Calculated properties

| crystal | symmetry | case | functional | mean nearest-neighbour distance [Å] | film thickness measured between the outermost atomic centers [Å] | shortest interatomic distance [Å] |
|---|---|---|---|---|---|---|
| (100) monoclinic Fe-Pd-Ni compound FePd2Ni6 surface | No. 12 | thickness t = 10.2 Å | r²SCAN | 2.447 | 9.607 | 2.394 |